Compound & Space group & System & Theory & Remark & Result \\
\hline
γ'-molybdenum monocarbide & P63/mmc, No. 194 & - & PET-OMat-S (machine-learned potential) & without LO-TO splitting & highest Γ-point phonon frequency 708 1/cm \\
Mn8Pd & I4/mmm, No. 139 & - & PBEsol & without LO-TO splitting & highest Γ-point phonon frequency 325 1/cm \\
cubic Laves phase Co2Ti & - & - & PBEsol+DMFT & - & calculated electronic band gap 0.0 eV \\
Lu4N3 & I4/mmm & on the lattice of Y4N3 & optB88-vdW & - & DOS within ~0.2 eV of E_F 0.336 states/eV per atom \\